Simulation summary

- ScHfAu4 (C2/m): PET-OMat-S (machine-learned potential) shear modulus (Hill average) 55.17 GPa, Young's modulus (Hill average) 145.7 GPa, Poisson's ratio (Hill average) 0.320, longitudinal speed of sound in a polycrystal 3.730 km/s, transverse speed of sound in a polycrystal 1.918 km/s, elastic Debye temperature 241.1 K